{"compound": "As₂Au₂BiPd₂SbSr₂", "space_group": "Imma", "method": "r2SCAN", "density of states within about 0.4 eV of the Fermi level [states/eV per atom]": 0.406, "energy of mixing from SrPdAuAsSb and SrPdAuAsBi in the P4/nmm structure [meV/atom]": -4.193}
{"compound": "Al₆Ti₇", "space_group": "R-3m", "system": "neutral titanium vacancy (14-fold site), 52-atom cell", "method": "r2SCAN", "density of states within about 0.4 eV of the Fermi level [states/eV per atom]": 0.795}